First-principles data

Compound; Theory; net Bader charge of the adsorbate [e]; Δφ on adsorption at 1.57 nm² per adsorbate [eV]; Highest-frequency harmonic mode of the adsorbate [cm-1]
CH3N on the Si-terminated IrSi(011) surface (axes b < a < c); rev-vdW-DF2; -0.96; -0.25; 2984